Simulation summary

Br-substituted β-Ga2O3(010) (rearranged, initially clean, 0.7 O replaced per nm², 2 Br per replaced O), 1.37 nm² cell by r2SCAN+rVV10 (remark: a rebuilt layer, which a real surface needn't reach; from a provisional projection) => initial-state average ICOHP of the back bonds to O left unbroken, for surface Ga that gains 1 added Br neighbors -4.53 eV, ⟨ICOHP⟩ of intact Ga–O backbonds, after modification, surface Ga with 1 added Br -5.40 eV